Computed values

With PET-OMat-S (machine-learned potential), we obtain for P substituting for S (4-fold site) in NaAsS2 (space group Cc) (1 in 16) a substitutional energy of 1.6 eV.

With vdW-DF-C09, we obtain for Li substituting for Mn (next to 4 Co and 4 Mn) in Mn2CoAl (space group F-43m) (1 in 16) (remark: doubtful: it includes the strain energy of another functional's geometry) a substitutional energy of -0.3 eV.

With HSE06 hybrid DFT, we obtain for the point defect Ni_Fe in ferric titanate (Fe₂TiO₅) (space group C2/c, No. 15) (substituted fraction x = 1/8) a substitutional energy of 2.5 eV.

With HSE06 hybrid DFT, we obtain for the point defect Sn_Ir in A15 IrV₃ (space group Pm-3n, No. 223) (substituted fraction x = 1/8) a substitutional energy of 2.8 eV.